DFT results

[SevenNet-l3i5 (machine-learned potential)] In2Pd3Ag3Au2 in #6: Debye temperature from elastic wave velocities = 184.2 K